DFT results

At the r2SCAN meta-GGA level, interstitial Al in SrGa4O7 in C2/c (remark: with one Ga atom pushed out of its site) shows a volume that one added Al atom takes up of 10.4 Å³.

At the r2SCAN+rVV10 level, Alᵢ in ordered InAs₀.₅P₀.₅ in No. 115 (remark: with one In atom pushed out of its site) shows a volume that one added Al atom takes up of 21.5 Å³.

According to r2SCAN+rVV10, Alᵢ in ordered Hg₀.₅Cd₀.₅Te in No. 115 has a volume that one added Al atom takes up of 37.4 Å³ and a change of the cell's net moment with one Al atom added of 0.00 μB.

At the r2SCAN meta-GGA level, interstitial Al in BaSrO2 in R-3m shows a volume that one added Al atom takes up of 11.1 Å³ and a change of the cell's net moment with one Al atom added of 0.00 μB.

According to r2SCAN meta-GGA, Alᵢ in barium calcium oxide Ba₂CaO₃ in No. 164 has a volume that one added Al atom takes up of 14.7 Å³ and a change of the cell's net moment with one Al atom added of 0.00 μB.

According to r2SCAN+rVV10, Alᵢ in Ga₂SiTe in No. 122 (remark: with one Ga atom pushed out of its site) has a volume that one added Al atom takes up of 23.0 Å³.